Computed values

compound  symmetry  method  result
MnSbF<sub>2</sub>  R-3m, #166  HSE  computed band gap 0.00 eV
Au<sub>3</sub>MgY<sub>2</sub>  P-3m1, #164  r²SCAN  mean Bader basin volume (Y) 14.9 Å³; mean Bader basin volume (Mg) 6.9 Å³; mean Bader basin volume (Au) 30.7 Å³
PdZn2  C2/c  r²SCAN  formation energy -0.44 eV per atom
aluminum antimonate  Pnc2, #30  r²SCAN  gap slope with pressure 44.7 meV/GPa; computed gap slope with log volume -9.92 eV; computed least direct gap slope with log volume -10.3 eV; hydrostatic bulk modulus 222 GPa
C<sub>10</sub>H<sub>9</sub>BrClNO<sub>2</sub>  P2<sub>1</sub>, #4  r2SCAN+rVV10  electron mass (along a) 2.0 m_e; electron mass (along b) 4.8 m_e
EuFr<sub>2</sub>Cl<sub>4</sub>  I4/mmm, #139  r2SCAN+rVV10  electrons per atom (filled shells, Eu 5d) 1.0; band centre from the valence band top (filled shells, Eu 5d) -5.78 eV; electrons per atom (filled shells, Eu 4f) 7.0; band centre from the valence band top (filled shells, Eu 4f) -0.11 eV; electrons per atom (filled shells, Cl 3p) 5.6; band centre from the valence band top (filled shells, Cl 3p) -5.24 eV
Ca<sub>2</sub>LiNS  P4/mmm, #123  r²SCAN  nearest neighbours (Li–N) 1.95 Å; nearest neighbours (Ca–N) 2.37 Å; nearest neighbours (Ca–S) 3.07 Å
InAuMg  P-62m, #189  r²SCAN  permittivity at 633 nm (ε1) -20; permittivity at 633 nm (ε2) 16